Q: What does rVV10 give for C2H7ClN4O4S (space group P-1)?
A: The formation enthalpy is -0.3 eV/atom.

Task: estimate the DFT-LDA result for VPdSi (space group Pnma, no. 62) (remark: doubtful: it includes the strain energy of another functional's geometry).
Answer: formation enthalpy -0.5 eV/atom

Task: estimate the DFT (PBEsol) result for Sm₂Ni₂In (space group Cmmm, no. 65).
Answer: formation enthalpy -0.4 eV/atom

Task: estimate the DFT (PBEsol) result for GaAlTe₂ (space group I4/mcm, no. 140).
Answer: formation enthalpy -0.3 eV/atom

Q: What does r2SCAN meta-GGA give for Ba₂Sr₂SiGeS₈ (space group Pm, no. 6)?
A: The formation enthalpy is -1.8 eV/atom.

Q: What does r2SCAN+D3(BJ) give for BGa₂Sb₃As₆ (space group P3m1, no. 156)?
A: The formation enthalpy is 0.1 eV/atom.

Q: What does DFT (PBEsol) give for Cu₄AlGaO₇ (space group P6₃/mmc, no. 194) (remark: doubtful)?
A: The formation enthalpy is -1.2 eV/atom.

Task: estimate the PET-MAD-S 1.6 (machine-learned potential) result for Zr₇C₃N₄ (space group R3̄m, no. 166).
Answer: formation enthalpy -1.6 eV/atom

Task: estimate the r2SCAN meta-GGA result for Ba₅YC₆ (space group C2/m, no. 12) (remark: doubtful: it includes the strain energy of another functional's geometry).
Answer: formation enthalpy 1.1 eV/atom

Task: estimate the DFT (PBEsol) result for AsTe (space group Fm3̄m, no. 225).
Answer: formation enthalpy 0.1 eV/atom

Task: estimate the MS0 result for TiWNi₂Si₂ (space group P2₁/m, no. 11) (remark: doubtful: it includes the strain energy of another functional's geometry).
Answer: formation enthalpy -0.5 eV/atom

Task: estimate the DFT-LDA result for RbMgAgTe2 (space group Cmme).
Answer: formation enthalpy -0.7 eV/atom